Computed values

[r2SCAN meta-GGA] Ti8CN3 (P-4m2), neutral N vacancy (site 2 of 2), 24-atom cell, from the pure elements: formation energy = 5.0 eV
[PET-OMat-S (machine-learned potential)] Ca2Cu4Zn3Al (P-4m2, tetragonal), neutral Ca-site vacancy, 30-site supercell, all Δμ = 0 relative to the elemental phases: formation energy = 2.8 eV
[PET-OMat-S (machine-learned potential)] Al7P3As3Sb (Imm2), neutral P vacancy (site 1 of 3), 28-atom cell, from the pure elements: formation energy = 3.7 eV
[WC] La2Cu2Ga (C2/m, monoclinic), neutral La-site vacancy, 35-site supercell, all Δμ = 0 relative to the elemental phases (remark: doubtful: it includes the strain energy of another functional's geometry): formation energy = 2.1 eV
[vdW-DF-cx] ordered K1.5Na0.5PO3F (P-3m1, trigonal), neutral Na antisite on the K site (20-fold site), 28-site supercell, all Δμ = 0 relative to the elemental phases (remark: doubtful: it includes the strain energy of another functional's geometry): formation energy = 0.5 eV
[r2SCAN+rVV10+SOC] BaCu2InS4 (I-42m, tetragonal), neutral In antisite on the Ba site, 32-site supercell, all Δμ = 0 relative to the elemental phases (remark: doubtful: it includes the strain energy of another functional's geometry): formation energy = 4.6 eV
[r2SCAN+rVV10] CrRh4Ga3 (R-3m, rhombohedral), neutral Ga antisite on the Rh site (8-fold site), 32-site supercell, all Δμ = 0 relative to the elemental phases: formation energy = 2.1 eV
[r2SCAN+rVV10] Hf3FeCo2 (P-3m1, trigonal), neutral Co-site vacancy (site 3 of 3), 36-site supercell, all Δμ = 0 relative to the elemental phases (remark: doubtful: it includes the strain energy of another functional's geometry): formation energy = 2.1 eV
[DFT (PBEsol)] TlZnCl3 (C2/m, monoclinic), neutral Cl-site vacancy (1-fold site), 30-site supercell, all Δμ = 0 relative to the elemental phases: formation energy = 3.4 eV
[LAK] SnGe5Si2 (Pmm2), neutral Sn vacancy, 32-atom cell, from the pure elements (remark: doubtful: it includes the strain energy of another functional's geometry): formation energy = 2.6 eV
[DFT (PBEsol)] CaCu11Si (P-1, triclinic), neutral Si antisite on the Cu site (next to 8 Cu and 2 Si), 26-site supercell, all Δμ = 0 relative to the elemental phases: formation energy = 0.0 eV
[r2SCAN+SOC] Sr3RhN3 (P6_3/m, hexagonal), neutral N-site vacancy, 28-site supercell, all Δμ = 0 relative to the elemental phases: formation energy = 1.2 eV